Simulation summary

| crystal | case | theory | TS W···Cl distance (bond cleavage) [Å] | rigid-slab imaginary frequency at the first-order saddle point, given as a positive number [cm-1] | net adsorbate charge at the transition state from Bader analysis [e] | zero-point energy correction to the forward activation energy [eV] |
|---|---|---|---|---|---|---|
| WCl6* → WCl5* + Cl* on tetragonal WSi2(112), Si-terminated, 3.2 N(CH3)2 nm⁻² precoverage | surface cell area 1.24 nm² | rev-vdW-DF2 | 3.05 | 30 | -1.41 | 0.00 |